DFT results

With r2SCAN, we obtain for Ag2CdGeSe2Te2 (space group Fmm2) a lowest optical-branch frequency at the BZ center (negative for an imaginary mode) of 22.30 cm⁻¹.
With r2SCAN, we obtain for monoclinic ScBiO4 (001) (space group P2/c, No. 13) (5.3-Å-thick slab) an ionization potential (IP) of 7.3 eV.
With PBEsol, we obtain for substitutional cadmium on the gallium site in tetragonal LaYPd5Ga2 (space group P4/mmm, No. 123) (1 out of 8) a DOS within ~0.4 eV of EF of 0.514 states/eV per atom.
Calculations on a neutral Ga interstitial in Ba4Ga2O (space group P21/m) (28-atom cell, from the pure elements) with PBEsol yield a defect formation enthalpy ΔHf of -0.9 eV.